Computed values

According to r²SCAN+rVV10, Fm-3m Al(111) on P6/mmm SrPd5(0001) has a work of separation of 4.24 J/m², a shortest distance across of 2.48 Å and a contact potential of -0.983 eV.

At the r²SCAN+rVV10 level, Fm-3m Au(100) on Cmc21 Y3GaO6(110) (remark: this method failed a lab check: work of separation) shows a work of separation of 0.905 J/m².

According to r²SCAN+rVV10, a cubic ScPd₃(110)/trigonal SrMg₂As₂(0001) junction (remark: this method failed a lab check: work of separation) has a work of separation of 2.40 J/m².

According to r²SCAN+rVV10, a cubic ScS(100)/cubic Al(110) junction, coincidence cell 3 has a work of separation of 1.03 J/m², a shortest distance across of 2.63 Å and a contact potential of -1.46 eV.

At the r²SCAN+rVV10 level, a cubic CdTe(110)/cubic ScPdSb(110) junction shows a work of separation of 1.47 J/m², a shortest distance across of 2.77 Å and an interface dipole of -0.140 eV.

According to r²SCAN+rVV10, a tetragonal Sn(110)/orthorhombic Cu₂CdSiSe₄(010) junction (remark: this method failed a lab check: work of separation) has a work of separation of 0.480 J/m².

At the r²SCAN+rVV10 level, R-3m NaScO2(10-14) on P4mm BaTiO3(100) shows a work of separation of 1.15 J/m², a shortest distance across of 1.93 Å and an interface dipole of -1.62 eV.

At the r²SCAN+rVV10 level, a hexagonal Ta₂GaC(0001)/cubic TiC(100) junction shows a work of separation of 4.43 J/m², a shortest distance across of 2.21 Å and a contact potential of 0.503 eV.